Simulation summary

orthorhombic manganese tungsten oxide (Cmcm); r²SCAN+U; energy offset ΔE to the next same-spin valence band 0.00 eV
C18H10BF2N3 (P-1); r²SCAN+rVV10; E_form -0.22 eV per atom
tetragonal CsRb2AuO (P4/mmm); r²SCAN+rVV10; resistivity–mean free path product along the worst axis 600 ×10⁻¹⁶ Ω m²
trigonal TlRuSbO6 (P312); HSE06 hybrid DFT; calculated band gap Eg 0.70 eV
tetragonal HfRhAu (P4/nmm); r2SCAN meta-GGA; ε2 at 0.5 eV excluding the intraband (Drude) term 42; ε2 at 0.75 eV excluding the intraband (Drude) term 38; ε2 at 1 eV excluding the intraband (Drude) term 28; ε2 at 1.25 eV excluding the intraband (Drude) term 16; ε2 at 1.5 eV excluding the intraband (Drude) term 12; ε2 at 2 eV excluding the intraband (Drude) term 8.8
monoclinic RbNaFe2Cl8 (C2/m); r²SCAN+U+rVV10; 4p orbital population per Rb atom (occupied states) 6.0; normalized first moment of the occupied Rb 4p projected density of states about the VBM -8.57 eV; 3d orbital population per Fe atom (occupied states) 5.8; normalized first moment of the occupied Fe 3d projected density of states about the VBM -5.17 eV; 3p orbital population per Cl atom (occupied states) 5.6; normalized first moment of the occupied Cl 3p projected density of states about the VBM -1.31 eV
MnRuP (Amm2); r2SCAN meta-GGA; E_form -0.41 eV per atom
L21-Ni2TiAl; r2SCAN meta-GGA; real dielectric function ε1(633 nm) 9.8; ε2 at 633 nm 15